CaCuF6 (R-3m, #166); DFT (r2SCAN); enthalpy of formation -2.36 eV per atom
SmZn2Al2 (I4/mmm, #139); DFT (r2SCAN); Al quadrupolar coupling magnitude 5.36 MHz; highest Al NQR frequency 1.61 MHz
NbMn2B4 (Immm, #71); DFT (r2SCAN); real relative permittivity (n² − k²) at 633 nm 1.9; ε_2 at 633 nm 24
NpSb3S6 (P21/m, #11); r2SCAN+rVV10; S 3p PDOS per atom integrated over occupied states 4.6; occupied S 3p band center relative to the valence band maximum -3.49 eV